Simulation summary

one-shot HSE06 on r²SCAN+rVV10 orbitals and geometries gives a free-standing (110) film of 8 cation layers cut from polar orthorhombic (Pca21) Hf0.5Zr0.5O2 (polar axis c, Hf and Zr in alternate planes, with 2 × (O replaced by 2 F) on each face per 37 Å² cell) (remark: this method missed its lab check; the k-mesh can miss a band edge) an ionization energy from the bulk VBM averaged over both surfaces of 10.40 eV. one-shot HSE06 on r²SCAN+rVV10 orbitals and geometries predicts that a slab model of the orthorhombic Pca21 HfO<sub>2</sub> (111) surface (free-standing, 2 cation layers) (polar axis [001], (1×2) surface cell of 90 Å², 1 O²⁻ per cell transferred from the P− to the P+ surface, signs refer to the as-cut polarization) (remark: not checked against measurements; the film left that phase as it relaxed, and what it became depends on the search; the k-mesh can miss a band edge) has an ionisation energy E<sub>I</sub> on the P+ side of 7.51 eV, a VBM depth below the vacuum level of the negative polar face of 8.00 eV, an EA (positive polar face) of 1.89 eV, an electron affinity χ of the negatively poled surface of 2.38 eV and a calculated electronic band gap (counting any surface states) of 5.62 eV. r²SCAN+rVV10 gives a freestanding (111)-oriented monoclinic ZrO<sub>2</sub> (P21/c) thin film with a thickness of 5 cation layers (adsorbate density 4 HF/49 Å² on each face) (remark: the same calculation in HSE06 missed its lab check; sensitive to the arrangement of H; the k-mesh can miss a band edge) an ionization energy from the bulk VBM averaged over both surfaces of 7.86 eV.